DFT results

crystal & case & functional & r(Mg-C) (center to ligand) [Å] & Mg–Cl separation [Å] & C–Mg–Cl angle [°] \\
\hline
gaseous MgPhCl & name: chloro(phenyl)magnesium & ωB97X-D3(BJ) & 2.061 & 2.186 & 180 \\